reaction Ru(EtCp)(dmpd)* → Ru(CH3C(CH)CHC(CH2)CH3)(EtCp)* + H* on Ru(0001) precovered with 1.3 dmpd per nm², 1.59 nm² cell, dmpd: 2,4-dimethylpentadienyl; rev-vdW-DF2 (remark: this method missed its lab check on clean surfaces' barriers); transition-state energy relative to the adsorbed reactant 0.67 eV